First-principles data

When Mn2IrIn [F-43m] is calculated with AM05 (remark: not the ground state), the total magnetic moment per atom is 1.8 Bohr magnetons per atom. We ran rSCAN on ZnNiRuTi [Pmmm] (fixed ScRuNiZn cell) and found that its total magnetic moment per atom is 0.0 Bohr magnetons per atom. We ran PBEsol on MnCuGdGe2 [I-4m2] ((100) plane strained biaxially by -1.2%) and found that its total magnetic moment per atom is 2.0 Bohr magnetons per atom. When ScErO2 [R-3m] is calculated with PBEsol+SOC, the total magnetic moment per atom is 0.6 Bohr magnetons per atom. When Rb2MnI4 [I4/mmm] (-1.5% biaxial strain in the (001) plane) is calculated with HSE06, the total magnetic moment per atom is 0.0 Bohr magnetons per atom. When HfVNi2Ge4 [P4mm] (on the lattice of HfTiNi2Ge4) is calculated with HSE06, the total magnetic moment per atom is 0.4 Bohr magnetons per atom. When eta-Mn3N2 (uniaxial strain ∥ [001]: -0.8%) is calculated with PBEsol, the total magnetic moment per atom is 0.0 Bohr magnetons per atom. When Cs2VI3F [Immm] (+3% uniaxial strain along [010]) is calculated with r2SCAN, the total magnetic moment per atom is 0.4 Bohr magnetons per atom. We ran LDA on CeCuOS [P4/nmm] and found that its total magnetic moment per atom is 0.2 Bohr magnetons per atom. We ran PBEsol on EuSi2 [I4/mmm] and found that its total magnetic moment per atom is 2.2 Bohr magnetons per atom. When HgMn4SeTe4 [I-4] (fixed Cd4HgSeTe4 cell) is calculated with MS0, the total magnetic moment per atom is 2.0 Bohr magnetons per atom. When CdCo2Sc [C2/m] is calculated with rev-vdW-DF2, the total magnetic moment per atom is 0.2 Bohr magnetons per atom. We ran r2SCAN on Cr3VSe3S3 [P1] (remark: not the ground state) and found that its total magnetic moment per atom is 1.1 Bohr magnetons per atom. When MnCuZn6 [P4/mmm] (+2% biaxial strain in the (001) plane) is calculated with PBEsol, the total magnetic moment per atom is 0.4 Bohr magnetons per atom. When VAgBaLiSe4 [I-4] is calculated with PBEsol, the total magnetic moment per atom is 0.1 Bohr magnetons per atom. When AlIr2DyCa [C2] is calculated with HSE06, the total magnetic moment per atom is 1.0 Bohr magnetons per atom.